Calculated properties

Compound & System & Functional & Remark & Result \\
\hline
AbA-BcB-AbA-BcB-AbA-BcB-stacked 6-layer WS$_{2}$ & sites lettered from the bottom, anions in capitals & r2SCAN+rVV10 & not checked against measurements & V_2 − V_1 (mean electrostatic potential at each layer's atoms, layers numbered from the bottom) -45.7 mV; sheet density of electrons donated by layer 1 to layer 2 above 1.65 ×10¹² cm⁻²; V_3 − V_2 (mean electrostatic potential at each layer's atoms, layers numbered from the bottom) 54.6 mV; sheet density of electrons donated by layer 2 to layer 3 above -1.73 ×10¹² cm⁻²; V_4 − V_3 (mean electrostatic potential at each layer's atoms, layers numbered from the bottom) -54.5 mV; sheet density of electrons donated by layer 3 to layer 4 above 1.74 ×10¹² cm⁻² \\
5-layer stack of BN in Ab Ca Ac Cb Bc stacking & sites lettered from the bottom, anions in capitals & optB86b-vdW & not checked against measurements & V_2 − V_1 (mean electrostatic potential at each layer's atoms, layers numbered from the bottom) -114.5 mV; V_3 − V_2 (mean electrostatic potential at each layer's atoms, layers numbered from the bottom) 1.1 mV; V_4 − V_3 (mean electrostatic potential at each layer's atoms, layers numbered from the bottom) 139.4 mV; V_5 − V_4 (mean electrostatic potential at each layer's atoms, layers numbered from the bottom) -19.3 mV \\
5-layer stack of MoS2 in AbA CaC AcA CaC AcA stacking & sites lettered from the bottom, anions in capitals & rev-vdW-DF2 with spin-orbit coupling & not checked against measurements & V_2 − V_1 (mean electrostatic potential at each layer's atoms, layers numbered from the bottom) 69.8 mV; V_3 − V_2 (mean electrostatic potential at each layer's atoms, layers numbered from the bottom) -0.2 mV; V_4 − V_3 (mean electrostatic potential at each layer's atoms, layers numbered from the bottom) -0.1 mV; V_5 − V_4 (mean electrostatic potential at each layer's atoms, layers numbered from the bottom) -8.7 mV \\
van der Waals stack of 5 WSe$_{2}$ sheets in the order AbA, CaC, AcA, CbC, BcB & sites lettered from the bottom, anions in capitals & rev-vdW-DF2 with spin-orbit coupling & not checked against measurements & V_2 − V_1 (mean electrostatic potential at each layer's atoms, layers numbered from the bottom) 60.0 mV; V_3 − V_2 (mean electrostatic potential at each layer's atoms, layers numbered from the bottom) 0.1 mV; V_4 − V_3 (mean electrostatic potential at each layer's atoms, layers numbered from the bottom) -51.1 mV; V_5 − V_4 (mean electrostatic potential at each layer's atoms, layers numbered from the bottom) -10.7 mV \\